First-principles data

formula; symmetry; case; theory; remark; result
monoclinic Pt2TaS2Se4; Cm; neutral antisite sulfur on the selenium sublattice (SSe) (site 3 of 4), 27-atom cell; r²SCAN+D3(BJ); -; density of electronic states g(E) within roughly 0.4 eV on either side of the Fermi level 0.312 states/eV per atom
monoclinic Cu2SiTe3; Cm; neutral antisite silicon on the tellurium sublattice (SiTe) (next to 2 Cu and 2 Si), 30-atom cell; OFR2; -; density of electronic states g(E) within roughly 0.4 eV on either side of the Fermi level 0.299 states/eV per atom
tetragonal AuSrP; I-4m2; neutral antisite phosphorus on the gold sublattice (PAu), 30-atom cell; r²SCAN+D3(BJ)-ATM; -; density of electronic states g(E) within roughly 0.4 eV on either side of the Fermi level 0.224 states/eV per atom
orthorhombic Bi2La3Te; Immm; -; r²SCAN+SOC; -; density of electronic states g(E) within roughly 0.4 eV on either side of the Fermi level 0.412 states/eV per atom
tetragonal In5Pt; I4/mcm; -; r²SCAN+SOC; doubtful; density of electronic states g(E) within roughly 0.4 eV on either side of the Fermi level 0.221 states/eV per atom
tetragonal In4Zn3AgBa2; P-4m2; neutral hydrogen in an interstitial position (H_i), 30-atom cell; GGA-PBEsol; -; density of electronic states g(E) within roughly 0.4 eV on either side of the Fermi level 0.487 states/eV per atom
hexagonal Cu4Hf3Ge2; P-62m; -; DFT-LDA; -; density of electronic states g(E) within roughly 0.4 eV on either side of the Fermi level 0.339 states/eV per atom
cubic ZnSc3O; Pm-3m; neutral argon in an interstitial position (Ar_i), 40-atom cell; r²SCAN+rVV10; -; density of electronic states g(E) within roughly 0.4 eV on either side of the Fermi level 0.499 states/eV per atom
orthorhombic CuCo3Nb2; Ama2; -; GGA-PBEsol; -; "density of electronic states g(E) within roughly 0.4 eV on either side of the Fermi level 1.408 states/eV per atom; spin polarisation near the Fermi level -1.88 %; Voigt–Reuss–Hill shear modulus 96.17 GPa; E_VRH 253.7 GPa; maximum site-projected spin moment 0.291 μ_B; Poisson's ratio (Hill) 0.319"
hexagonal MoFe2; P6_3/mmc; -; HSEsol; -; "density of electronic states g(E) within roughly 0.4 eV on either side of the Fermi level 0.428 states/eV per atom; spin polarisation near the Fermi level 12.67 %; maximum site-projected spin moment 2.929 μ_B"
tetragonal ZnNi3La2Si4; P-4m2; -; optB88-vdW; -; density of electronic states g(E) within roughly 0.4 eV on either side of the Fermi level 0.444 states/eV per atom
hexagonal Mo2TiWTe8; P-6m2; phosphorus-for-tellurium substitution (PTe) (site 1 of 4), 1 in 24; optB86b-vdW; -; density of electronic states g(E) within roughly 0.4 eV on either side of the Fermi level 0.346 states/eV per atom
orthorhombic Ni3IrGe2; Pmc2_1; -; r²SCAN+rVV10; -; density of electronic states g(E) within roughly 0.4 eV on either side of the Fermi level 0.383 states/eV per atom
LaAg5; P6/mmm; -; HSE; -; density of electronic states g(E) within roughly 0.4 eV on either side of the Fermi level 0.498 states/eV per atom
monoclinic IrZr3; C2; -; r²SCAN+rVV10; -; density of electronic states g(E) within roughly 0.4 eV on either side of the Fermi level 1.086 states/eV per atom
rhombohedral Ru3BiO6; R3; lead-for-ruthenium substitution (PbRu) (site 2 of 3), 1 in 9; HSE; -; density of electronic states g(E) within roughly 0.4 eV on either side of the Fermi level 0.351 states/eV per atom